Formula; Space group; System; Theory; Remark; Result
In2AuLa6; P-62m; -; hybrid DFT (HSE06); -; density of states within about 0.4 eV of the Fermi level 1.058 states/eV per atom
Pt2S2SeTe; P3m1; -; HSE06+D3(BJ); -; density of states within about 0.4 eV of the Fermi level 0.156 states/eV per atom
In2Y6C; Fm-3m; -; DFT (LDA); -; density of states within about 0.4 eV of the Fermi level 0.676 states/eV per atom
NiPt; Pmc21; Cu substituting for Ni (next to 6 Ni and 6 Pt), 1 in 12; hybrid DFT (HSE06); -; "density of states within about 0.4 eV of the Fermi level 0.319 states/eV per atom; spin polarisation near the Fermi level -24.89 %; net spin moment of the cell 16.17 μB; largest spin moment on one atom 1.352 μB"
Pt2BaP; I4_1/amd; neutral point defect Pt_P, supercell of 32 atoms; optPBE-vdW; -; density of states within about 0.4 eV of the Fermi level 0.343 states/eV per atom
CoW; P6_3/mmc; -; DFT (PBEsol); -; density of states within about 0.4 eV of the Fermi level 0.926 states/eV per atom
Cu4Pd5W; P4/mmm; neutral point defect V_Cu (site 2 of 2), supercell of 40 atoms; r2SCAN+SOC; -; density of states within about 0.4 eV of the Fermi level 0.718 states/eV per atom
Sn3Lu5O; Fmmm; neutral point defect V_O, supercell of 36 atoms; HSE03; -; density of states within about 0.4 eV of the Fermi level 0.507 states/eV per atom
TiHf5C3N3; P3m1; -; DFT (PBEsol); -; density of states within about 0.4 eV of the Fermi level 0.249 states/eV per atom
Zr2Hf3C3N2; P1; neutral point defect Hf_Zr (site 1 of 2), supercell of 30 atoms; DFT (PBEsol); -; density of states within about 0.4 eV of the Fermi level 0.221 states/eV per atom
InNb3; Pm-3n; point defect Hf_Nb, substituted fraction x = 1/24; DFT (PBEsol); -; density of states within about 0.4 eV of the Fermi level 1.253 states/eV per atom
L12 Ni3Ge; Pm-3m; -; hybrid DFT (HSE06); doubtful: the average over energy may be far from the value at the Fermi level itself, and can even change the other way; density of states within about 0.4 eV of the Fermi level 0.437 states/eV per atom
SnZnNbTi; Pmmm; neutral point defect Sn_Ti, supercell of 32 atoms; DFT (PBEsol); -; density of states within about 0.4 eV of the Fermi level 0.522 states/eV per atom
Cu3Au-type Ir3Nb; -; -; hybrid DFT (HSE06); -; density of states within about 0.4 eV of the Fermi level 0.250 states/eV per atom
IrNb2Ta; P4_2/mmc; neutral point defect N_i, supercell of 32 atoms; DFT (r2SCAN); -; density of states within about 0.4 eV of the Fermi level 0.603 states/eV per atom
Co2Ti3; P4/mmm; point defect Ni_Co (13-fold site), substituted fraction x = 1/16; DFT (r2SCAN); -; "density of states within about 0.4 eV of the Fermi level 0.810 states/eV per atom; spin polarisation near the Fermi level 31.12 %; largest spin moment on one atom 1.387 μB"
WHf2Si3C6; P3m1; point defect Ge_Si (site 2 of 3), substituted fraction x = 1/9; DFT (PBEsol); -; density of states within about 0.4 eV of the Fermi level 0.222 states/eV per atom
BiVHf; I4/mmm; -; DFT (r2SCAN); -; "density of states within about 0.4 eV of the Fermi level 0.559 states/eV per atom; spin polarisation near the Fermi level -45.40 %; largest spin moment on one atom 0.829 μB"
Cr15Sb; I41/amd; far pair; HISS; -; density of states within about 0.4 eV of the Fermi level 0.476 states/eV per atom
CdTa5S12; P-62m; small pair separation; rev-vdW-DF2; -; density of states within about 0.4 eV of the Fermi level 0.516 states/eV per atom
MgLa4Sr; P4/mmm; -; r2SCAN+SOC; -; density of states within about 0.4 eV of the Fermi level 1.302 states/eV per atom
AlCu2CaS4; I-42m; point defect Ga_Al, substituted fraction x = 1/4; hybrid DFT (HSE06); -; density of states within about 0.4 eV of the Fermi level 0.286 states/eV per atom
nickel polonide; P6_3/mmc; -; AM05; -; density of states within about 0.4 eV of the Fermi level 0.656 states/eV per atom
La9In3C2; P-3m1; neutral In-on-La antisite (14-fold site), 28-atom cell; DFT (r2SCAN); -; density of states within about 0.4 eV of the Fermi level 0.724 states/eV per atom
GaSrBa2; P4/mmm; -; r2SCAN+SOC; -; density of states within about 0.4 eV of the Fermi level 0.961 states/eV per atom
InNbTaC; P-6m2; point defect W_Ta, substituted fraction x = 1/8; hybrid DFT (HSE06); -; density of states within about 0.4 eV of the Fermi level 0.336 states/eV per atom
Ta3Hf2Ge4; P2_1/c; -; DFT (r2SCAN); -; density of states within about 0.4 eV of the Fermi level 0.344 states/eV per atom
In3PtMg12; P4/mmm; neutral point defect V_In (site 1 of 2), supercell of 32 atoms; DFT (r2SCAN); -; density of states within about 0.4 eV of the Fermi level 0.400 states/eV per atom
Pd4RuSc5; P4/mmm; neutral point defect Sc_Ru, supercell of 40 atoms; DFT (PBEsol); -; density of states within about 0.4 eV of the Fermi level 0.707 states/eV per atom
AuInO2; R-3m; neutral In-on-Au antisite, 28-atom cell; DFT (PBEsol); -; density of states within about 0.4 eV of the Fermi level 0.074 states/eV per atom
MoNbO5; P4/nmm; point defect N_O (next to 1 Nb), substituted fraction x = 1/20; mBEEF; -; density of states within about 0.4 eV of the Fermi level 0.276 states/eV per atom
α-VSr2O4; I4/mmm; point defect Na_V, substituted fraction x = 1/5; DFT (PBEsol); -; "density of states within about 0.4 eV of the Fermi level 0.258 states/eV per atom; net spin moment of the cell 0.000 μB; largest spin moment on one atom 0.000 μB"